[r²SCAN+rVV10] Be+Ge co-substituted rocksalt AlN (cation-site fractions: 12.5% Be, 12.5% Ge), zero pressure, one Al36Be6Ge6N48 SQS: volume per cation site = 16.45 Å³
[r²SCAN on r²SCAN+rVV10 geometries] bare (001) surface of monoclinic HfO2, surface Hf atom (bonded to 4 O, and to 2 O of the adsorbate; 0.8 Å below the adsorbate-free surface's top heavy atom) beside intact adsorbed Mo(CO)6, surface concentration Γ = 0.95 nm⁻² (remark: the surface is metastable, as it has a lower form; a bond of the surface opens): Bader charge of Hf (ground state) = 2.61 e